First-principles data

GeSb2Te4, sheet, both in-plane lattice constants changed by +1.5% by MS2 (remark: doubtful) => ionisation energy 5.25 eV
ordered GaSe0.5S0.5, sheet, both in-plane lattice constants changed by +1% by RPBE (remark: doubtful) => ionisation energy 5.92 eV
tin zirconium fluoride SnZrF6, sheet by GGA-PBE => ionisation energy 6.96 eV
ZrNCl, sheet, both in-plane lattice constants changed by -1.2% by WC => ionisation energy 6.22 eV
BN, sheet, -1.2% uniaxial strain along a shortest lattice vector by r²SCAN => ionisation energy 6.02 eV
gallium selenide GaSe, sheet, uniaxial strain of +3% in the sheet plane, transverse to the shortest primitive vector, no Poisson relaxation by r2SCAN+D3(BJ)-ATM => ionisation energy 5.98 eV
ordered SnS0.5Se1.5, sheet by HSEsol => ionisation energy 6.64 eV
cobalt chloride CoCl2, sheet, uniaxially strained in-plane by +1%, normal to a shortest lattice vector by HSEsol => ionisation energy 8.15 eV